Crystal & System & Theory & Broken backbonds per supercell \\
\hline
hydroxylated monoclinic HfO2(-111), with 2.3 terminal OH and 2.3 bridging OH per nm², after adsorbing 0.8 HCl per nm² & 1.31 nm² cell & r²SCAN+rVV10 & 0.0 \\